Calculated properties

Compound	Space group	Case	Method	Remark	Result
SiH3N(CH3)2 on Si-terminated NbSi2(10-12) with a preadsorbed CH3O density of 3.9 × 10¹⁴ cm⁻²	-	surface cell area 1.53 nm²	optB88-vdW//rev-vdW-DF2	the same calculation in rev-vdW-DF2 missed its lab check on clean surfaces; an adsorbed state may be short-lived	Ead (negative = bound) -1.20 eV
hexagonal La2O3	P-3m1	Al on La's site next to Hf on La's site, charge +1, C1 but nearly Cs symmetry, local vibrational mode: the 2nd highest of 5, mainly a stretch of O-Al	RPBE at r2SCAN's lattice	its lab check passed, but had no case like this	harmonic vibrational wavenumber 671 cm-1